Computed values

formula	system	functional	remark	EB(O 1s) (adsorbate-free surface E_vac = 0, calibrated to one experimental line) [eV]	O 1s binding energy shift relative to the substrate peak [eV]
a-InGaZnO4 with OH coverage of 6.9 nm⁻²	surface O atom (bonded to Ga, and to W of the adsorbate; 0.5 Å below the adsorbate-free surface's top heavy atom) beside the adsorbed product of the step O-H* + WF6 → O-WF5* + HF, at a coverage of 0.86/nm²	HSE06 ΔSCF on r²SCAN+rVV10 geometries	its lab check passed, but had no case like this; one small patch, and a learned potential made the glass; the surface is metastable, as it has a lower form; the product may have lower forms	536.76	2.23